Computed values

[r2SCAN+rVV10] C-type La2O3 (remark: doubtful: it includes the strain energy of another functional's geometry): heat of formation = -3.79 eV/atom [measured: La2O3 (P-3m1): formation enthalpy -1794.1 kJ/mol, or -3.7189 eV/atom (298 K)]
[DFT-HSE06] zinc-blende SnC (F-43m): calculated direct gap Eg,dir = 1.429 eV
[rev-vdW-DF2] Sn3GeS8 (P2/m): mass density = 4.273 g/cm3, average distance from each atom to its closest neighbor = 2.532 Å, lattice constant a = 6.283 Å, lattice constant b = 3.626 Å, lattice constant c = 11.69 Å, interaxial angle β in the conventional cell = 90.14 deg
[DFT-PBE] VWO4 (Cmmm): density of states N(E) averaged over approximately EF ± 0.2 eV = 0.444 states/eV per atom, spin polarization around the Fermi energy = 60.09 %, maximum site-projected spin moment = 1.679 μB